## zinc blende polymorph of Zn0.67Mg0.33O with an anion-site Se fraction of 8.33%, fully relaxed Zn32Mg16O44Se4 supercell, one special quasi-random structure
r2SCAN+rVV10 results
effective coordination number (ECN) of Se: 4.0
average first-shell bond length of Se: 2.361 Å